Computed values

tetragonal Ba2AuAl4Ge3 [P-4m2]
functional: r2SCAN meta-GGA
electrons per atom (filled shells, Ge 4s): 1.4
band centre from the Fermi level (filled shells, Ge 4s): -8.98 eV
electrons per atom (filled shells, Ge 4p): 3.2
band centre from the Fermi level (filled shells, Ge 4p): -3.48 eV

Hf6RuGa2 [P-62m]
functional: r2SCAN meta-GGA
electrons per atom (filled shells, Ga 4p): 2.5
band centre from the Fermi level (filled shells, Ga 4p): -2.39 eV